{"compound": "NbGaC₂", "space_group": "P6₃mc", "system": "(101̄0) face, 5.9 Å film", "method": "DFT-PBEsol", "IP [eV]": 3.32}
{"compound": "Al₂InP₃", "space_group": "Imm2", "system": "(100) face, 4.0 Å film", "method": "DFT-r2SCAN", "IP [eV]": 6.11}